First-principles data

Q: What does r²SCAN give for tetragonal Fe3Ni4 (110) (#139)?
A: The surface energy is 2.1 J m-2.

Q: What does r²SCAN give for the (210) surface of VRhGe (Pnma)?
A: The surface energy is 1.9 J m-2.

Q: What does r²SCAN give for the (110) surface of Fe2GeO5 (Pnnm)?
A: The surface energy is 0.6 J m-2.

Task: estimate the r²SCAN result for orthorhombic NbW2CoB3 (170) (#63).
Answer: surface energy 3.6 J m-2

Task: estimate the r²SCAN result for orthorhombic Fe2Rh2H (110) (#64).
Answer: surface energy 2.0 J m-2

Task: estimate the r2SCAN+rVV10 result for trigonal LaNdMn2As2Te2 (11-20) (#156).
Answer: surface energy 0.6 J m-2

Q: What does r²SCAN give for tetragonal Mn2FeIr (212) (#123)?
A: The surface energy is 2.3 J m-2.

Q: What does r2SCAN+rVV10 give for triclinic Tl4Sb4TeS7 (001) (#1)?
A: The surface energy is 0.3 J m-2.

Q: What does r²SCAN give for a (01-12) slab of rhombohedral NaSbF6 (sodium antimony hexafluoride) (#148)?
A: The surface energy is 0.1 J m-2.

Task: estimate the r²SCAN result for the (115) surface of Lu2Ta3ReRu8OsSn5 (Pmm2).
Answer: surface energy 1.9 J m-2

Task: estimate the r²SCAN result for a (001) slab of orthorhombic Ca2SiO4 (calcium orthosilicate) (#55) (remark: perhaps lowered by a distortion).
Answer: surface energy 0.3 J m-2

Q: What does r²SCAN give for orthorhombic GaV12O30 (001) (#25)?
A: The surface energy is 0.1 J m-2.